Computed values

| Formula | Space group | System | Method | Electronic dielectric constant supplied to AMSET |
|---|---|---|---|---|
| Mg2GeSiN4 | Pc | temperature: 600, bands: hse06, carriers: electrons, doping: 19 | perturbation theory (r²SCAN) | 4.3 |
| monoclinic Ba$_4$Au$_2$O$_7$ | P2$_1$/c | - | perturbation theory (r²SCAN+U) | 5.2 |
| monoclinic Sc$_2$GeTe$_4$ | C2/m | - | perturbation theory (r²SCAN) | 15.2 |
| chalcopyrite zinc silicon arsenide | - | - | perturbation theory (r²SCAN) | 10.9 |
| Bi4CdSe7 | P21/m | temperature: 900, bands: hse06, carriers: electrons, doping: 19 | perturbation theory (r²SCAN) | 14.6 |
| monoclinic Cu$_2$CdGeSe$_3$S | Cm | - | perturbation theory (r²SCAN) | 10.8 |
| monoclinic Cd$_2$Zn$_2$SeS$_3$ | C2 | - | perturbation theory (r²SCAN) | 5.7 |
| Sr3Ge2P4 | P21/c | - | perturbation theory (r²SCAN) | 8.7 |
| orthorhombic lithium magnesium germanate | Pmn2$_1$ | - | perturbation theory (r²SCAN) | 2.8 |
| Mg3HgTe4 | I-42m | temperature: 600, bands: hse06, carriers: electrons, doping: 19 | perturbation theory (r²SCAN) | 6.1 |
| orthorhombic Mg$_2$InPN$_4$ | Pmn2$_1$ | - | perturbation theory (r²SCAN) | 4.7 |
| Ga2TeSe2 | I41md | temperature: 900, bands: hse06, carriers: electrons, doping: 19 | perturbation theory (r²SCAN) | 6.4 |
| scheelite-type zirconium germanate | - | - | perturbation theory (r²SCAN) | 4.5 |
| orthorhombic Ag$_2$SiTe$_2$Se | Cmc2$_1$ | temperature: 300, bands: hse06, carriers: holes, doping: 19 | perturbation theory (r²SCAN) | 9.7 |
| monoclinic Zn$_2$Sn$_2$SbP$_3$ | C2 | - | perturbation theory (r²SCAN) | 12.3 |
| tetragonal CaSnF$_4$ | P4/mmm | - | perturbation theory (r²SCAN) | 3.0 |
| LaGeSe3 | P21/c | - | perturbation theory (r²SCAN) | 7.7 |
| monoclinic Ag$_2$Ga$_2$TeS$_3$ | C2 | - | perturbation theory (r²SCAN) | 7.1 |
| Cu2CdGeTe2S2 | C2 | - | perturbation theory (r²SCAN) | 11.1 |
| Ba3TaSb3O | Pnma | - | perturbation theory (r²SCAN) | 8.0 |
| hexagonal RbYTe$_2$ | P6$_3$/mmc | - | perturbation theory (r²SCAN) | 5.8 |
| trigonal HfH$_2$S | P$\bar{3}$m1 | temperature: 600, bands: hse06, carriers: electrons, doping: 19 | perturbation theory (r²SCAN) | 9.6 |
| Sr3Al2O6 | I4/mmm | - | perturbation theory (r²SCAN) | 3.4 |
| Ag2MgSiTe4 | I-4 | temperature: 900, bands: hse06, carriers: holes, doping: 19 | perturbation theory (r²SCAN) | 7.9 |